r2SCANh+SOC gives rhombohedral AlGa7As7P (R3m) a computed smallest valence-to-conduction band gap at the same k-point of 1.564 eV.
HSE predicts that HfAuPtZn (F-43m) has a minimum optical phonon frequency ω_min at the Γ point (imaginary modes negative) of 64.60 cm-1.